DFT results

We ran r2SCAN+rVV10 on a surface Si atom (bonded to 4 Ni, and to O of the adsorbate; level with the adsorbate-free surface's top heavy atom) beside reacted N2O (split into N2 (on Ni) and O (on Si)) on NiSi(010) (clean surface, Pnma indexing, b = shortest axis) (coverage 0.89 per nm²) (remark: the thin slab distorts; the surface is metastable, as it has a lower form; other products may be lower) and found that its shortest Si–Ni bond is 2.29 Å, its Si-Ni bond length (max) is 2.53 Å and its Si(surface)-O(adsorbate) bond distance is 1.70 Å.